ordered Sn0.125Ge0.125Si0.75 (Cm, monoclinic), Cm chemical order, 50% hetero-pairs; GGA-PBE; energy difference ΔE with respect to the P-42m ordered configuration: -3.288 meV per atom